Relaxed structures from a DFT study of the step AlMe2* → AlMe* + Me* (earlier: AlMe3 monomer dissociates at its bond to Me) on bare amorphous InGaZnO4

They can include metastable forms, forms that only their symmetry keeps from distorting, and reference structures, such as a clean host or a free molecule. Many lattices were held, and may come from another functional. Learned potentials proposed many of the starting structures, and made any amorphous part.

A slab (1 Al, 3 C, 12 Ga, 15 H, 12 In, 51 O and 12 Zn atoms), relaxed in r2SCAN+rVV10 with the first 49 atoms held:
106
Lattice="10.829 0 0 0.3179 10.7511 0 0 0 23" pbc="T T F"
H 6.159 1.301 4.788
H 9.985 6.903 4.75
O 6.706 1.677 5.482
H 1.831 8.44 5.487
O 10.09 6.826 5.7
O 8.868 9.608 5.8
H 6.772 5.285 5.884
O 2.513 8.651 6.131
H 3.297 10.146 6.311
O 6.423 4.947 6.713
Zn 3.717 7.121 6.652
Zn 6.086 3.032 6.78
O 2.601 5.678 6.766
Zn 0.766 6.134 6.838
Ga 9.493 8.29 6.821
In 7.698 0.346 6.874
O 3.888 10.652 6.912
O 5.386 7.717 7.192
O 0.259 7.92 7.801
O 4.489 2.702 7.864
Ga 4.83 9.322 7.923
O 7.258 2.042 8.019
O 1.716 3.176 7.993
Zn 1.709 9.127 7.986
H 9.552 5.044 8.146
O 6.345 10.305 8.126
In 2.622 1.39 8.152
O 10.501 5.272 8.197
O 8.415 7.617 8.2
In 3.377 4.463 8.328
In 6.727 6.307 8.395
O 9.246 10.389 8.537
O 0.994 0.127 8.631
O 3.435 8.629 8.993
In 5.629 1.426 9.35
O 4.987 5.459 9.332
Ga 10.218 0.599 9.431
O 8.09 4.944 9.369
O 9.913 2.411 9.484
Zn 8.079 2.971 9.499
In 7.68 9.351 9.533
In 0.573 3.853 9.64
In 10.23 7.105 9.588
O 3.678 0.929 9.87
O 2.184 5.177 9.933
Zn 4.381 7.154 10.131
O 6.287 7.765 10.135
O 6.467 2.804 10.714
Zn 2.419 8.977 10.718
O 6.712 0.157 10.716
O 0.58 8.464 10.682
Zn 5.713 4.565 11.038
O 10.427 5.555 10.959
O 1.495 2.469 11.13
O 8.767 8.297 11.142
Ga 8.679 5.039 11.184
O 10.013 0.325 11.289
Ga 2.886 1.261 11.555
O 3.214 7.353 11.707
Ga 10.222 9.303 11.799
O 7.15 5.727 11.935
Ga 7.078 7.588 11.934
O 8.979 3.409 11.996
In 2.353 5.414 11.989
O 2.786 10.254 12.089
O 4.259 4.61 12.321
In 6.329 1.209 12.393
In 10.647 2.117 12.369
O 5.749 8.783 12.475
O 4.292 1.703 12.669
Zn 3.902 8.585 13.109
O 1.181 4.709 13.543
Ga 4.642 3.339 13.599
O 10.562 9.575 13.626
O 1.345 1.559 13.73
O 6.476 2.928 13.658
Ga 8.228 3.354 13.737
O 7.775 7.826 13.844
Zn 1.72 10.462 13.75
O 7.307 10.743 14.047
Zn 8.856 0.089 14.125
O 9.327 1.898 14.077
Ga 6.449 9.126 14.163
O 8.84 4.908 14.457
O 2.289 8.784 14.536
Zn 0.584 8.072 14.679
Ga 10.697 5.036 14.865
O 4.873 8.86 14.999
In 1.93 3.038 15.079
Ga 8.347 6.624 15.138
O 3.862 3.483 15.187
O 10.272 6.817 15.277
H 3.312 0.897 15.583
Al 3.426 9.111 15.977
O 0.412 3.857 16.098
C 2.812 0.303 16.362
H 1.745 0.57 16.421
H 6.321 6.275 16.613
C 7.327 6.662 16.79
H 3.151 6.749 16.967
H 7.235 7.68 17.178
H 3.259 0.613 17.314
C 3.061 7.772 17.355
H 7.819 6.045 17.542
H 2.056 7.86 17.786
H 3.758 7.846 18.198

A slab (1 Al, 3 C, 12 Ga, 15 H, 12 In, 51 O and 12 Zn atoms), relaxed in rev-vdW-DF2 with the first 49 atoms held:
106
Lattice="10.829 0 0 0.3179 10.7511 0 0 0 23" pbc="T T F"
H 6.159 1.301 4.788
H 9.985 6.903 4.75
O 6.706 1.677 5.482
H 1.831 8.44 5.487
O 10.09 6.826 5.7
O 8.868 9.608 5.8
H 6.772 5.285 5.884
O 2.513 8.651 6.131
H 3.297 10.146 6.311
O 6.423 4.947 6.713
Zn 3.717 7.121 6.652
Zn 6.086 3.032 6.78
O 2.601 5.678 6.766
Zn 0.766 6.134 6.838
Ga 9.493 8.29 6.821
In 7.698 0.346 6.874
O 3.888 10.652 6.912
O 5.386 7.717 7.192
O 0.259 7.92 7.801
O 4.489 2.702 7.864
Ga 4.83 9.322 7.923
O 7.258 2.042 8.019
O 1.716 3.176 7.993
Zn 1.709 9.127 7.986
H 9.552 5.044 8.146
O 6.345 10.305 8.126
In 2.622 1.39 8.152
O 10.501 5.272 8.197
O 8.415 7.617 8.2
In 3.377 4.463 8.328
In 6.727 6.307 8.395
O 9.246 10.389 8.537
O 0.994 0.127 8.631
O 3.435 8.629 8.993
In 5.629 1.426 9.35
O 4.987 5.459 9.332
Ga 10.218 0.599 9.431
O 8.09 4.944 9.369
O 9.913 2.411 9.484
Zn 8.079 2.971 9.499
In 7.68 9.351 9.533
In 0.573 3.853 9.64
In 10.23 7.105 9.588
O 3.678 0.929 9.87
O 2.184 5.177 9.933
Zn 4.381 7.154 10.131
O 6.287 7.765 10.135
O 6.467 2.804 10.714
Zn 2.419 8.977 10.718
O 6.725 0.163 10.727
O 0.576 8.464 10.698
O 10.438 5.549 10.984
Zn 5.683 4.559 11.071
O 1.519 2.514 11.192
Ga 8.679 5.022 11.21
O 8.767 8.296 11.167
O 10.024 0.342 11.311
Ga 2.901 1.261 11.577
O 3.21 7.332 11.727
Ga 10.228 9.314 11.835
In 2.316 5.38 12.019
O 7.142 5.712 11.972
Ga 7.084 7.581 11.964
O 8.982 3.397 12.061
O 2.778 10.251 12.108
In 6.348 1.199 12.422
In 10.677 2.12 12.438
O 4.247 4.607 12.388
O 5.772 8.807 12.5
O 4.304 1.688 12.716
Zn 3.923 8.496 13.158
O 1.169 4.695 13.634
O 6.486 2.911 13.713
Ga 4.64 3.326 13.67
O 10.565 9.58 13.675
O 1.39 1.56 13.813
Ga 8.241 3.349 13.821
Zn 1.773 10.456 13.816
O 7.785 7.81 13.913
O 6.984 0.006 14.136
Zn 8.864 0.094 14.217
O 9.372 1.906 14.179
Ga 6.457 9.121 14.217
O 8.839 4.903 14.572
O 2.276 8.772 14.633
Zn 0.55 8.084 14.777
Ga 10.701 5.05 14.991
O 4.87 8.76 15.026
In 1.944 3.048 15.186
O 3.899 3.457 15.293
Ga 8.307 6.621 15.251
O 10.251 6.83 15.432
H 3.402 0.851 15.822
Al 3.452 9.027 16.082
O 0.439 3.877 16.24
C 2.894 0.206 16.565
H 1.822 0.485 16.635
H 6.264 6.226 16.713
C 7.273 6.62 16.907
H 3.213 6.599 16.983
H 7.178 7.637 17.316
C 3.135 7.613 17.416
H 3.339 0.458 17.544
H 7.779 5.983 17.646
H 2.141 7.688 17.893
H 3.875 7.667 18.233

A slab (1 Al, 3 C, 12 Ga, 15 H, 12 In, 51 O and 12 Zn atoms), relaxed in PBEsol with the first 49 atoms held:
106
Lattice="10.829 0 0 0.3179 10.7511 0 0 0 23" pbc="T T F"
H 6.159 1.301 4.788
H 9.985 6.903 4.75
O 6.706 1.677 5.482
H 1.831 8.44 5.487
O 10.09 6.826 5.7
O 8.868 9.608 5.8
H 6.772 5.285 5.884
O 2.513 8.651 6.131
H 3.297 10.146 6.311
O 6.423 4.947 6.713
Zn 3.717 7.121 6.652
Zn 6.086 3.032 6.78
O 2.601 5.678 6.766
Zn 0.766 6.134 6.838
Ga 9.493 8.29 6.821
In 7.698 0.346 6.874
O 3.888 10.652 6.912
O 5.386 7.717 7.192
O 0.259 7.92 7.801
O 4.489 2.702 7.864
Ga 4.83 9.322 7.923
O 7.258 2.042 8.019
O 1.716 3.176 7.993
Zn 1.709 9.127 7.986
H 9.552 5.044 8.146
O 6.345 10.305 8.126
In 2.622 1.39 8.152
O 10.501 5.272 8.197
O 8.415 7.617 8.2
In 3.377 4.463 8.328
In 6.727 6.307 8.395
O 9.246 10.389 8.537
O 0.994 0.127 8.631
O 3.435 8.629 8.993
In 5.629 1.426 9.35
O 4.987 5.459 9.332
Ga 10.218 0.599 9.431
O 8.09 4.944 9.369
O 9.913 2.411 9.484
Zn 8.079 2.971 9.499
In 7.68 9.351 9.533
In 0.573 3.853 9.64
In 10.23 7.105 9.588
O 3.678 0.929 9.87
O 2.184 5.177 9.933
Zn 4.381 7.154 10.131
O 6.287 7.765 10.135
O 6.467 2.804 10.714
Zn 2.419 8.977 10.718
O 6.713 0.162 10.712
O 0.584 8.46 10.688
Zn 5.716 4.569 11.041
O 10.432 5.549 10.958
O 1.501 2.47 11.135
O 8.771 8.296 11.149
Ga 8.687 5.024 11.184
O 10.017 0.328 11.29
Ga 2.892 1.261 11.562
O 3.226 7.353 11.715
Ga 10.23 9.308 11.802
O 7.162 5.711 11.946
Ga 7.091 7.568 11.94
O 8.991 3.403 12.018
In 2.371 5.402 11.993
O 2.803 10.243 12.097
O 4.283 4.616 12.343
In 6.343 1.204 12.395
In 10.663 2.109 12.377
O 5.779 8.775 12.474
O 4.308 1.7 12.669
Zn 3.921 8.59 13.106
Ga 4.66 3.328 13.607
O 1.207 4.701 13.561
O 10.566 9.581 13.632
O 1.386 1.56 13.722
O 6.496 2.904 13.682
Ga 8.247 3.344 13.761
Zn 1.746 10.466 13.77
O 7.77 7.796 13.889
Zn 8.861 0.094 14.116
O 9.361 1.895 14.103
O 7.316 10.74 14.064
Ga 6.462 9.118 14.168
O 8.854 4.891 14.508
O 2.267 8.804 14.594
Zn 0.567 8.092 14.712
Ga 10.721 5.033 14.887
O 4.855 8.884 14.962
In 1.957 3.045 15.08
O 3.898 3.458 15.205
Ga 8.356 6.61 15.187
O 10.288 6.809 15.306
H 3.377 0.971 15.683
Al 3.442 9.154 16.01
O 0.45 3.859 16.12
C 2.822 0.344 16.412
H 1.742 0.604 16.413
H 6.379 6.291 16.749
C 7.415 6.64 16.881
H 3.28 6.799 17.106
H 7.388 7.659 17.3
H 3.204 0.621 17.412
C 3.19 7.845 17.451
H 7.93 5.979 17.594
H 2.207 7.943 17.948
H 3.95 7.987 18.241

A slab (1 Al, 3 C, 12 Ga, 15 H, 12 In, 51 O and 12 Zn atoms), relaxed in r2SCAN+rVV10 with the first 49 atoms held:
106
Lattice="10.829 0 0 0.3179 10.7511 0 0 0 23" pbc="T T F"
H 6.159 1.301 4.788
H 9.985 6.903 4.75
O 6.706 1.677 5.482
H 1.832 8.44 5.487
O 10.09 6.826 5.7
O 8.868 9.608 5.8
H 6.772 5.285 5.884
O 2.513 8.651 6.131
H 3.297 10.146 6.311
O 6.423 4.947 6.713
Zn 3.717 7.121 6.652
Zn 6.086 3.032 6.78
O 2.601 5.678 6.766
Zn 0.766 6.134 6.838
Ga 9.493 8.29 6.821
In 7.698 0.346 6.874
O 3.888 10.652 6.912
O 5.386 7.717 7.192
O 0.259 7.92 7.801
O 4.489 2.702 7.864
Ga 4.83 9.322 7.923
O 7.258 2.042 8.019
O 1.716 3.176 7.993
Zn 1.709 9.127 7.986
H 9.552 5.044 8.146
O 6.345 10.305 8.126
In 2.622 1.39 8.152
O 10.501 5.272 8.197
O 8.415 7.617 8.2
In 3.377 4.463 8.328
In 6.727 6.307 8.395
O 9.246 10.39 8.537
O 0.994 0.127 8.631
O 3.435 8.628 8.993
O 4.987 5.459 9.332
Ga 10.218 0.599 9.431
In 5.629 1.426 9.35
O 8.09 4.944 9.369
O 9.913 2.411 9.484
Zn 8.079 2.971 9.499
In 7.68 9.351 9.533
In 0.573 3.853 9.64
In 10.23 7.105 9.588
O 3.678 0.929 9.87
O 2.184 5.177 9.933
Zn 4.381 7.154 10.131
O 6.286 7.765 10.135
O 6.467 2.804 10.714
Zn 2.419 8.978 10.718
O 0.565 8.498 10.626
O 6.57 0.079 10.714
O 10.432 5.546 10.953
Zn 5.714 4.567 11.065
O 1.516 2.484 11.183
Ga 8.704 4.993 11.2
O 8.755 8.31 11.196
O 9.984 0.323 11.271
Ga 2.932 1.269 11.578
O 3.253 7.362 11.697
Ga 10.254 9.314 11.833
Ga 7.097 7.565 11.881
O 8.993 3.343 11.983
In 2.38 5.417 11.993
O 7.191 5.727 11.967
O 2.828 10.25 12.05
In 6.503 1.256 12.361
In 10.678 2.004 12.412
O 4.274 4.57 12.359
O 4.403 1.652 12.649
O 5.878 8.516 12.877
Zn 3.975 8.674 12.978
Ga 4.698 3.266 13.614
O 1.247 4.84 13.613
O 10.837 9.532 13.556
O 6.557 2.945 13.697
O 7.712 10.713 13.732
O 1.435 1.492 13.761
Ga 8.324 3.378 13.759
Zn 1.799 10.333 13.798
O 9.464 1.994 14.176
O 8.155 7.9 14.208
Ga 6.836 9.208 14.324
O 8.965 4.956 14.382
O 3.168 9.249 14.635
Zn 8.991 0.288 14.779
In 1.905 3.117 14.982
Ga 10.788 5.23 14.967
Zn 9.959 8.567 14.952
O 3.883 3.295 15.196
Ga 8.276 6.409 15.365
O 10.153 6.824 15.681
O 5.82 9.469 15.775
Al 4.191 9.914 15.849
O 0.5 3.964 16.127
H 6.041 5.571 16.186
C 9.598 10.07 16.551
C 6.87 6.105 16.658
H 10.43 9.467 16.943
H 9.478 0.304 16.999
H 2.043 0.524 17.035
H 3.596 1.387 16.965
H 6.502 7.059 17.038
H 8.671 9.7 16.996
C 3.128 0.408 17.131
H 7.244 5.5 17.486
H 3.336 0.13 18.168

A slab (1 Al, 3 C, 12 Ga, 15 H, 12 In, 51 O and 12 Zn atoms), relaxed in rev-vdW-DF2 with the first 49 atoms held:
106
Lattice="10.829 0 0 0.3179 10.7511 0 0 0 23" pbc="T T F"
H 6.159 1.301 4.788
H 9.985 6.903 4.75
O 6.706 1.677 5.482
H 1.832 8.44 5.487
O 10.09 6.826 5.7
O 8.868 9.608 5.8
H 6.772 5.285 5.884
O 2.513 8.651 6.131
H 3.297 10.146 6.311
O 6.423 4.947 6.713
Zn 3.717 7.121 6.652
Zn 6.086 3.032 6.78
O 2.601 5.678 6.766
Zn 0.766 6.134 6.838
Ga 9.493 8.29 6.821
In 7.698 0.346 6.874
O 3.888 10.652 6.912
O 5.386 7.717 7.192
O 0.259 7.92 7.801
O 4.489 2.702 7.864
Ga 4.83 9.322 7.923
O 7.258 2.042 8.019
O 1.716 3.176 7.993
Zn 1.709 9.127 7.986
H 9.552 5.044 8.146
O 6.345 10.305 8.126
In 2.622 1.39 8.152
O 10.501 5.272 8.197
O 8.415 7.617 8.2
In 3.377 4.463 8.328
In 6.727 6.307 8.395
O 9.246 10.39 8.537
O 0.994 0.127 8.631
O 3.435 8.628 8.993
O 4.987 5.459 9.332
Ga 10.218 0.599 9.431
In 5.629 1.426 9.35
O 8.09 4.944 9.369
O 9.913 2.411 9.484
Zn 8.079 2.971 9.499
In 7.68 9.351 9.533
In 0.573 3.853 9.64
In 10.23 7.105 9.588
O 3.678 0.929 9.87
O 2.184 5.177 9.933
Zn 4.381 7.154 10.131
O 6.286 7.765 10.135
O 6.467 2.804 10.714
Zn 2.419 8.978 10.718
O 0.556 8.512 10.633
O 6.547 0.063 10.738
O 10.444 5.546 10.978
Zn 5.685 4.557 11.094
O 1.535 2.512 11.231
Ga 8.705 4.986 11.223
O 8.75 8.302 11.229
O 9.975 0.337 11.294
Ga 2.954 1.269 11.608
O 3.258 7.346 11.714
Ga 7.078 7.552 11.887
Ga 10.253 9.321 11.872
In 2.36 5.387 12.026
O 7.182 5.71 12.002
O 8.998 3.352 12.058
O 2.853 10.234 12.075
In 6.549 1.247 12.397
O 4.273 4.564 12.427
In 10.696 2.008 12.469
O 4.433 1.637 12.689
O 5.917 8.492 12.959
Zn 4 8.628 13.023
O 10.869 9.501 13.599
Ga 4.708 3.246 13.685
O 1.253 4.815 13.694
O 1.474 1.472 13.807
O 6.578 2.928 13.76
Zn 1.838 10.305 13.844
O 7.772 10.695 13.784
Ga 8.344 3.397 13.857
O 9.505 2.01 14.264
O 8.194 7.899 14.428
Ga 6.87 9.207 14.421
O 8.969 4.969 14.538
O 3.192 9.197 14.695
Zn 9.023 0.297 14.898
Zn 10.034 8.532 15.021
In 1.929 3.089 15.066
Ga 10.819 5.223 15.089
O 3.923 3.241 15.297
Ga 8.307 6.41 15.593
O 10.218 6.819 15.853
O 5.847 9.473 15.88
Al 4.185 9.823 15.977
O 0.544 3.943 16.25
H 6.116 5.508 16.5
C 9.738 10.135 16.669
C 6.951 6.073 16.946
H 10.569 9.469 16.974
H 9.701 0.347 17.135
H 8.82 9.779 17.161
H 1.961 0.217 17.305
H 3.481 1.163 17.344
H 6.572 7.029 17.333
C 3.058 0.143 17.388
H 7.38 5.482 17.767
H 3.608 10.494 18.388

A slab (1 Al, 3 C, 12 Ga, 15 H, 12 In, 51 O and 12 Zn atoms), relaxed in PBEsol with the first 49 atoms held:
106
Lattice="10.829 0 0 0.3179 10.7511 0 0 0 23" pbc="T T F"
H 6.159 1.301 4.788
H 9.985 6.903 4.75
O 6.706 1.677 5.482
H 1.832 8.44 5.487
O 10.09 6.826 5.7
O 8.868 9.608 5.8
H 6.772 5.285 5.884
O 2.513 8.651 6.131
H 3.297 10.146 6.311
O 6.423 4.947 6.713
Zn 3.717 7.121 6.652
Zn 6.086 3.032 6.78
O 2.601 5.678 6.766
Zn 0.766 6.134 6.838
Ga 9.493 8.29 6.821
In 7.698 0.346 6.874
O 3.888 10.652 6.912
O 5.386 7.717 7.192
O 0.259 7.92 7.801
O 4.489 2.702 7.864
Ga 4.83 9.322 7.923
O 7.258 2.042 8.019
O 1.716 3.176 7.993
Zn 1.709 9.127 7.986
H 9.552 5.044 8.146
O 6.345 10.305 8.126
In 2.622 1.39 8.152
O 10.501 5.272 8.197
O 8.415 7.617 8.2
In 3.377 4.463 8.328
In 6.727 6.307 8.395
O 9.246 10.39 8.537
O 0.994 0.127 8.631
O 3.435 8.628 8.993
O 4.987 5.459 9.332
Ga 10.218 0.599 9.431
In 5.629 1.426 9.35
O 8.09 4.944 9.369
O 9.913 2.411 9.484
Zn 8.079 2.971 9.499
In 7.68 9.351 9.533
In 0.573 3.853 9.64
In 10.23 7.105 9.588
O 3.678 0.929 9.87
O 2.184 5.177 9.933
Zn 4.381 7.154 10.131
O 6.286 7.765 10.135
O 6.467 2.804 10.714
Zn 2.419 8.978 10.718
O 0.568 8.495 10.633
O 6.559 0.074 10.718
O 10.437 5.542 10.95
Zn 5.716 4.567 11.066
O 1.519 2.482 11.188
Ga 8.711 4.983 11.198
O 8.757 8.305 11.205
O 9.981 0.322 11.272
Ga 2.94 1.271 11.588
O 3.268 7.361 11.699
Ga 10.26 9.316 11.841
Ga 7.093 7.544 11.865
O 9.011 3.354 12.021
In 2.406 5.407 11.998
O 7.2 5.712 11.973
O 2.866 10.234 12.051
In 6.52 1.239 12.375
In 10.687 1.998 12.418
O 4.302 4.577 12.385
O 4.422 1.652 12.644
O 5.915 8.472 12.918
Zn 4.017 8.675 12.973
Ga 4.722 3.253 13.623
O 1.272 4.821 13.622
O 10.85 9.527 13.567
O 1.47 1.468 13.74
O 6.58 2.917 13.718
Ga 8.344 3.371 13.799
Zn 1.828 10.307 13.791
O 7.721 10.683 13.755
O 9.486 1.974 14.19
O 8.194 7.88 14.336
Ga 6.864 9.173 14.372
O 8.972 4.93 14.488
O 3.187 9.219 14.631
Zn 9.022 0.252 14.768
In 1.942 3.104 14.955
Ga 10.823 5.205 14.999
Zn 9.999 8.551 14.987
O 3.918 3.252 15.213
Ga 8.338 6.397 15.499
O 10.235 6.807 15.724
O 5.844 9.399 15.824
Al 4.193 9.783 15.923
O 0.559 3.932 16.141
H 6.248 5.431 16.55
C 9.669 10.089 16.555
C 7.033 6.124 16.894
H 9.78 0.272 16.966
H 10.361 9.32 16.961
H 8.69 9.918 17.031
H 6.57 7.09 17.152
H 3.467 1.107 17.294
H 2.011 0.07 17.384
C 3.113 0.063 17.379
H 7.519 5.695 17.783
H 3.772 10.44 18.359
